Compound	Symmetry	System	Functional	Remark	Result
MgO	Fm-3m	N on O's site next to N on O's site, charge -1, spin 1/2, about D2h symmetry, nucleus: Mg with 1 N at 2.09 Å and 5 O at 2.12 to 2.14 Å, 2.09 Å from the atom with the most spin, mean of 4 alike	DD-PBE0 on HSE06 geometries	the isotropic part lacks core polarization	²⁵Mg isotropic hyperfine coupling constant 2.28 MHz; anisotropic ²⁵Mg hyperfine coupling constant b (A∥ = a + 2b) -0.11 MHz
TiN(111), with a full layer of NH in the places of the next N	-	F atom (bonded to Ti of the surface) of adsorbed atomic F, coverage 1.08 per nm²	r2SCAN ΔSCF on r2SCAN+rVV10 geometries	its lab check passed, but had no case like this; an idealized termination; a bond of the surface opens; the hole is probably overscreened in this small cell	F 1s core-level binding energy relative to E$_{F}$ (calibrated against one experimental peak) 685.68 eV
bare Mo(110)	-	band of the rock of CH3 bonded to N (the 3rd highest in wavenumber of 4 such; one mode per cell) at the reacting site before the step NMe2* + H* → HNMe2 (earlier: HNMe2 dissociates at a bond to H), 1.1 nm² cell	rev-vdW-DF2	such values missed their lab check in r2SCAN+rVV10	harm. freq. 1041 cm^-1
β-Si$_{3}$N$_{4}$(0001) with 6.0 NH$_{2}$/nm² and 6.0 NH/nm²	-	band of the antisymmetric Si-Cl stretch of Cl bonded to Si (mixed with the symmetric Si-N stretch of NH bonded to two Si; 2 modes per cell) at the reacting site after the step N-H* + SiCl4 → N-SiCl3* + HCl, 1.5 nm² per periodic cell	PBEsol	not checked against measurements; the product may have lower forms; less sure, as it couples to atoms that were held; rough, from few k-points	infrared band strength per cell, summed over the two in-plane axes 290 km/mol
a-InGaZnO (In:Ga:Zn = 1:3:2)	-	O atom (bonded to 1 Ga and 2 Zn; to 1 Ga and 3 Zn without the defect; 2.63 Å from the defect) at an O vacancy holding two H (charge +2; as one H on metal and a hydroxyl; the missing O was bonded to 1 Ga and 3 Zn; nearest metals Zn at 1.8 Å, Zn at 1.9 Å, Ga at 2.2 Å, Zn at 2.9 Å and Ga at 3.3 Å)	r2SCAN	such values missed their lab check; a learned potential made the glass	¹⁷O quadrupole coupling C_Q (eQV_zz/h) 4.76 MHz; asymmetry η$_{Q}$ of the quadrupole coupling tensor 0.20
MoSi2	I4/mmm	free-standing 1.19 nm thick (101) film, 12 atomic layers, both faces Si-terminated and cut 0.99 Å above the next Mo layer, with 7.4 N atoms/nm² adsorbed in an ordered layer on the top face	PBEsol on rescaled r2SCAN geometries	partly reconstructed from the ideal cut	density of states at the Fermi energy per conductor atom 0.457 states/(eV atom)
aluminum antimonide (AlSb)	-	Re$_{Al}$	r2SCAN+rVV10	-	shortest Re–Sb bond length, q = +2 2.62 Å; displacement of Re from the lattice site in charge state +2 0.08 Å; shortest Re–Sb bond length, q = 0 2.60 Å; displacement of Re from the lattice site in charge state 0 0.03 Å; shortest Re–Sb bond length, q = -1 2.59 Å; displacement of Re from the lattice site in charge state -1 0.12 Å
an intermediate of the gas-phase protolysis RhF6 + CH3SH → Rh(CH3S)F5 + HF	-	quartet, whose only reacting bonds are the old Rh-F and the new H-F	ωB97X-D3(BJ)	-	d(H–F) for the bond formed by the reaction 1.01 Å; Mayer bond order of the new H–F bond made by the reaction 0.72
GaSb	F-43m	interstitial F at the Ga core of the 30° Shockley partial, Burgers vector 1/6⟨112⟩, line along ⟨110⟩, glide plane (111), core structure: glide set, with its core atoms paired along the line, one defect per 17.3 Å of line	r2SCAN	this method missed its lab check in Si; includes the potential of a charged line, which depends on the cell	segregation energy to the dislocation with E$_{F}$ at VBM + 0.09 eV, sign chosen so that positive means attraction 1.52 eV; segregation energy to the dislocation with E$_{F}$ at VBM + 0.36 eV, sign chosen so that positive means attraction 0.98 eV
C(100)-(2×1):H diamond with one H per dimer C	-	etch step (*C)2(*CH)CH + HF(g) → (*C)(*CH)CHF + *CH (HF breaking the C-C back bond), A$_{cell}$ = 1.01 nm²	transition-state theory on HSE06-D3(BJ)//r2SCAN+rVV10 with a CCSD(T) cluster correction	r2SCAN+rVV10 missed its lab check on barriers	log10 of the reaction rate per free site in s⁻¹ from the gas phase at 1 Torr and 25 °C -79.2; log10 of the reaction rate per free site in s⁻¹ from the gas phase at 1 Torr and 250 °C -44.0; log10 of the reaction rate per free site in s⁻¹ from the gas phase at 1 Torr and 600 °C -25.3
the reaction chd* → cyclo[CH2CHCHCHCHCH]* + H* on Ru(0001) precovered with 5.9 CH3 per nm²	-	1.02 nm² cell, chd: 1,3-cyclohexadiene	harmonic transition-state theory on rev-vdW-DF2	this method missed its lab check on clean surfaces' barriers; any barrier to entering the layer is left out; may be too fast, as any rise to the separated fragments isn't counted	log10 of the reactive sticking coefficient at 300 °C, neglecting site blocking by the layer 0.0
oxidation of the Ge–Si bond in GeH$_{2}$(OH)-SiH$_{3}$ (a cluster model of SiGe) by aqueous H$_{2}$O$_{2}$ in the presence of F⁻	-	stepwise oxidation mechanism, with 3 additional explicit waters, etchant as a preformed complex at 1 M	r2SCAN-D4/SMD//B3LYP-D4	this method missed its lab check; ωB97M-V's barriers for Ge and SiGe are far above those from measured etch rates	Gibbs free energy of activation ΔG‡ at 25 °C for the greatest climb from the reactants or any previously reached minimum 57.9 kJ/mol; per-bond log10 TST rate (rate in s⁻¹) for 1 M preassociated etchant at T = 25 °C 2.6
vitreous La$_{2}$Si$_{2}$O$_{7}$	-	reaction La-O + HCl → La-Cl + H-O of one molecule with one La-O bond, for one 2.41 Å bond chosen for a low-energy transition state, attacked La bonded to 7 O, leaving O bonded to 1 Si and 2 La at 97° and 121° to that bond	r2SCAN+rVV10	a learned potential made the glass; other bonds change too; the molecule falls apart with no barrier; the attacked bond doesn't fully break	ZPE correction to the reaction energy (from the gas-phase molecule and pristine glass) 0.15 eV
otherwise H-covered AlN(0001)	-	reaction H2O(g) + C2H5* → OH* + C2H6(g) (exchange with a surface group; the molecule's H atom bonds to the surface group's C atom, and the rest of the molecule stays on the surface) at a surface Al atom, H on three top atoms in four, a neighbouring Al bears H, 1.00 nm² cell	HSE06-D3(BJ)//r2SCAN+rVV10	its k-points omit Γ, so the gap may be too wide; the surface rearranged as it relaxed	computed thin-slab band gap with surface states for the starting surface 4.79 eV; highest occupied orbital energy E$_{HOMO}$ of the unreacted slab (vacuum level at zero) -7.87 eV; slab ε$_{LUMO}$ referenced to the vacuum level (before reaction) -3.08 eV; computed thin-slab band gap including surface states at the transition state 5.07 eV; computed gap between the highest occupied and lowest unoccupied levels of the reacted thin slab (surface states included, any gaseous product removed) 4.97 eV; E$_{HOMO}$ (slab, vs. vacuum, after reaction, any gas product removed) -8.20 eV
otherwise H-passivated (110) surface of Si	-	band of the bend of SiH bonded to Ge and two Si (4 modes per cell) at the reacting site after the step Si2H6(g) → Si2H5* + H* (at two bonded surface atoms (bare Si and bare Ge)), 1.3 nm² per periodic cell	r2SCAN+rVV10	the product may have lower forms	mean harmonic wavenumber weighted by IR intensity 629 cm^-1; harmonic frequency with H replaced by D 472 cm^-1
an intermediate of the gas-phase insertion ZrF4 + SiF2 → Zr(SiF3)F3	-	singlet, with both the old and the new bonds	PBE0-D3(BJ)//ωB97X-D3(BJ)	not checked against measurements	enthalpy relative to the separated reactants at 298 K -69.7 kJ/mol